Crystal, Case, Theory, Ir-O distance (bond that the reaction breaks) [Å], Ir-O Mayer bond order (bond that the reaction breaks), H-Si distance (bond that the reaction breaks) [Å], H-Si Mayer bond order (bond that the reaction breaks), Ir-Si distance (bond that the reaction forms) [Å], Ir-Si Mayer bond order (bond that the reaction forms)
transition state of the gas-phase silylation Ir(hfac)(CO)2 + SiH4 → Ir(SiH3)(CO)2 + Hhfac, "singlet path, step 2 of 2; Hhfac: hexafluoroacetylacetone (enol), hfac: hexafluoroacetylacetonate", ωB97X-D3(BJ), 2.05, 0.45, 2.75, 0.04, 2.40, 0.85